Calculations on the reaction H* + H* → H2(g) (recombinative desorption) at two bonded surface atoms (In-H and N-H) on otherwise bare GaN(10-10) (1.32 nm² surface cell) with ωB97M-V//r²SCAN+rVV10 (remark: not checked against measurements) yield a reaction energy (to the separated products) of 2.47 eV. With harmonic transition-state theory on optB88-vdW//rev-vdW-DF2, we obtain for the reaction TiCpCl3* → TiCpCl2* + Cl* on Si-terminated C54-TiSi2(111) precovered with 3.3 (Cp) per nm² (surface cell area 1.82 nm²) (remark: the same calculation in rev-vdW-DF2 missed its lab check on clean surfaces' barriers; only an estimate, as no saddle converged; may be too fast, as any rise to the separated fragments isn't counted) a log10 of the forward rate constant in s⁻¹ (200 °C) of 1.3, a log10 of the forward rate constant in s⁻¹ (300 °C) of 3.4, a log10 of the forward rate constant in s⁻¹ (400 °C) of 4.8 and a log10 of the reaction probability per collision from the gas (300 °C, if the layer doesn't block it) of -6.8. With hybrid DFT (HSE06), we obtain for a Si-on-In substitution adjacent to P on the In site in zinc-blende indium phosphide (charge +2, spin 1/2, about Cs symmetry, nucleus: In with 4 P at 2.55 to 2.62 Å, 6.15 Å from the atom with the most spin) a net spin on the atom (in its Voronoi cell) of 0.018 electrons, a net s spin on the atom (in its PAW sphere) of 0.004 electrons, a net p spin on the atom (in its PAW sphere) of 0.014 electrons and a net d spin on the atom (in its PAW sphere) of 0.001 electrons. With rev-vdW-DF2, we obtain for the band of the antisymmetric C-H stretch of CH3 bonded to C (4 modes per cell) at the reacting site after the step ZnEt* → Zn* + Et* (earlier: ZnEt2 dissociates at its bond to Et) on clean Ir(111) (cell area 1.0 nm²) (remark: not checked against measurements; the product may have lower forms) an infrared intensity (per cell, field normal to the surface) of 29 km/mol. With RPBE, we obtain for grain boundary diffusion of Au along the Σ5 (310)[001] symmetric tilt grain boundary in fcc Rh (remark: the same calculation in r2SCAN missed its lab check) a segregation energy from its most stable site in bulk Rh (negative if bound) of -0.59 eV. Calculations on a Zn atom (bonded to 4 O; 2.58 Å from the defect) at interstitial H (charge +1; as a hydroxyl; nearest metals Ga at 2.4 Å, Zn at 2.6 Å, Ga at 3.2 Å, Zn at 3.4 Å and Zn at 3.6 Å) in amorphous gallium-zinc oxide (1:1 Ga:Zn) with DFT (r2SCAN) (remark: such values missed their lab check; a learned potential made the glass; includes a lasting rearrangement of the glass) yield a quadrupole coupling C_Q of ⁶⁷Zn of -12.7 MHz and a field-gradient asymmetry η of 0.66. Calculations on a Zn atom (bonded to 4 O; 3.39 Å from the defect) at an O vacancy (charge +2; the missing O was bonded to 1 Ga and 2 Zn; nearest metals Zn at 2.1 Å, Zn at 2.3 Å, Ga at 2.9 Å, Zn at 3.1 Å and Zn at 3.2 Å) in amorphous In-Ga-Zn oxide (In:Ga:Zn = 1:1:4) with HSE06 on r²SCAN geometries (remark: such values missed their lab check; a learned potential made the glass) yield a quadrupole coupling C_Q of ⁶⁷Zn of 21.0 MHz. With r²SCAN on r²SCAN+rVV10 geometries, we obtain for the adsorbed product of the step N-H* + MgCp2 → N-Mg(C5H5)* + CpH on TiN(111), with a full layer of NH in the places of the next N (coverage 1.08 per nm²) (remark: an idealized termination; the product may have lower forms) a work function with the adsorbate of 3.52 eV. With PBEsol on r²SCAN geometries, we obtain for La on Zr's site (2.7 Å into the orthorhombic Hf0.5Zr0.5O2 from the electrode's outer plane that the polarization points towards; nearest its centre are La at 0.0 Å, O at 2.3 Å and O at 2.4 Å) in a stack of orthorhombic Hf0.5Zr0.5O2 between W(001) electrodes with 6.0 more O per nm² (remark: atoms' shifts narrowly missed their lab check; one small model of the interface; the stack has a lower, rebuilt form; includes a wider rearrangement of the stack) an initial-state O 1s binding-energy shift caused by the defect (one atom 2.7 Å from the defect's centre) of 0.42 eV, an initial-state W 4f binding-energy shift caused by the defect (mean over 2 atoms 3.2 Å from the defect's centre) of -0.06 eV, an initial-state Zr 3d binding-energy shift caused by the defect (one atom 3.6 Å from the defect's centre, the lower in value of 2 sorts there) of 0.14 eV, an initial-state Zr 3d binding-energy shift caused by the defect (one atom 3.6 Å from the defect's centre, the higher in value of 2 sorts there) of 0.32 eV, an initial-state Hf 4f binding-energy shift caused by the defect (one atom 3.6 Å from the defect's centre) of -0.04 eV and an initial-state Zr 3d binding-energy shift caused by the defect (one atom 3.7 Å from the defect's centre) of -0.01 eV. Calculations on scission of Si3H8* into SiH3SiH2* and SiH3* on Si-terminated MoSi2 (112) in its tetragonal form, precovered with 9.7 CO per nm² (surface cell area 1.24 nm²) with harmonic transition-state theory on optB88-vdW//rev-vdW-DF2 (remark: the same calculation in rev-vdW-DF2 missed its lab check on clean surfaces' barriers; the layer has a lower arrangement that the search missed; the surface itself rearranges; counts from the reactant's rearranged layer; may include a further rebuilding of the surface; only an estimate, as no saddle converged) yield a log10 of the reaction probability per collision from the gas (300 °C, if the layer doesn't block it) of -22.1. With ωB97M-V//ωB97X-D3(BJ), we obtain for the gas-phase oxidative addition WCp2 + H2S → WHCp2(SH) (remark: this method missed its lab check on transition metals' reaction enthalpies; strong spin-orbit coupling is left out) a reaction enthalpy at 298 K of -187.1 kJ/mol, a Gibbs energy of reaction at 100 °C and 1 bar of -123.3 kJ/mol, a Gibbs energy of reaction at 200 °C and 1 bar of -106.5 kJ/mol, a Gibbs energy of reaction at 300 °C and 1 bar of -89.9 kJ/mol and a Gibbs energy of reaction at 400 °C and 1 bar of -73.4 kJ/mol. With RPBE, we obtain for O/Al(100) (single adatom) (remark: not checked against measurements; the adatom is metastable, as it's lower once it enters or rearranges the surface; the adatom is partly embedded, or the surface buckles under it) an adsorption energy from the free atom (negative if bound) of -6.455 eV. With hybrid DFT (HSE06), we obtain for Cd on Ga's site next to a vacancy of Ga in zinc-blende GaP (F-43m) (in its lowest form at each charge) (remark: the pair may not be bound; not checked against measurements) a change in formation energy at a hydrostatic volume change of -1.5% (charge -4, Fermi level at the valence band top) of -26 meV, a change in formation energy at a hydrostatic volume change of +1.5% (charge -4, Fermi level at the valence band top) of 5 meV, a change in formation energy at -2% biaxial strain in the (001) plane in the most favourable orientation (charge -4, Fermi level at the valence band top) of -426 meV, a change in formation energy at +2% biaxial strain in the (001) plane in the most favourable orientation (charge -4, Fermi level at the valence band top) of -598 meV, a change in formation energy at -1% strain under uniaxial stress along [110] in the most favourable orientation (charge -4, Fermi level at the valence band top) of -262 meV and a change in formation energy at +1% strain under uniaxial stress along [110] in the most favourable orientation (charge -4, Fermi level at the valence band top) of -142 meV. Calculations on β-Si3N4(0001) with 6.0 OH and 6.0 NH per nm², after adsorbing 2.7 HCl per nm² (1.50 nm² cell) with r²SCAN+rVV10 (remark: a rebuilt layer, which a real surface needn't reach; the starting surface has a lower form) yield a highest occupied level of the slab's upper half (relative to vacuum) of -5.82 eV and a lowest unoccupied level of the slab's upper half (relative to vacuum) of -1.00 eV. With optB88-vdW//rev-vdW-DF2, we obtain for Cu(P(CH3)3)(acac) adsorbed on Al-terminated θ-CuAl2(001) precovered with 16.4 H per nm² (1.83 nm² cell, acac: acetylacetonate) (remark: the same calculation in rev-vdW-DF2 missed its lab check on clean surfaces; the surface itself rearranges; a bond is so stretched that an adsorbate may be little more than its pieces; the layer rearranges into a higher form than its reference, and a lower one may exist; an adsorbed state may be short-lived; it may split as it lands; may include a further rebuilding of the surface) an adsorption energy (negative if bound) of -2.12 eV. Calculations on 4H-SiC:Be (P63mc, [Be] = 1.3×10²¹ cm⁻³, 2.78% of C sites) (periodically repeated neutral dopants, k site coordinated by 4 Si, r2SCAN lattice constants of the pristine host, site symmetry 3m, no SOC) with HSE06 on r²SCAN geometries (remark: not checked against measurements; another form is close in energy, and other methods may prefer it; the valence band edge is ill-defined) yield a calculated mean energy of the lowest majority-spin impurity band in the gap (above the valence band edge) of 0.05 eV, a calculated bottom of the lowest majority-spin impurity band in the gap (above the valence band edge) of 0.03 eV, a calculated top of the lowest majority-spin impurity band in the gap (above the valence band edge) of 0.33 eV, a filling of the lowest majority-spin impurity band in the gap of 100 %, a share on Be of the lowest majority-spin impurity band in the gap of 25 % and a share on Be's neighbors of the lowest majority-spin impurity band in the gap of 29 %.